DFT results

decomposition CH2NH2* → CH2NH* + H* over MnP-structured RhSi (011), Si termination, axes b < a < c / harmonic transition-state theory on r2SCAN+rVV10//rev-vdW-DF2 (remark: the same calculation in rev-vdW-DF2 missed its lab check on barriers) / lg(k_fwd/s⁻¹) at 200 °C 3.7 / lg(k_fwd/s⁻¹) at 300 °C 5.3 / lg(k_fwd/s⁻¹) at 400 °C 6.4 / 300 °C reverse rate constant per site at unit coverages, log10(k/s⁻¹) 6.1